DFT results

MACE-MPA-0 (machine-learned potential) predicts that Sn2LaKO6 (space group P4/mmm) has a bulk modulus of 148 GPa.